Calculated properties

Formula & Symmetry & System & Theory & Energy per atom referenced to the Im-3m atomic arrangement [meV per atom] \\
\hline
CsRb3Au4 & P4/mmm & P4/mmm order with 50% unlike pairs & DFT (LDA) & -2.104 \\